## Ruddlesden-Popper Al2La2SrO7
DFT-PBE results
calculated energy band gap: 2.9 eV

## dolomite-type MgSnB2O6
r2SCAN+rVV10 results
E_form: -2.6 eV per atom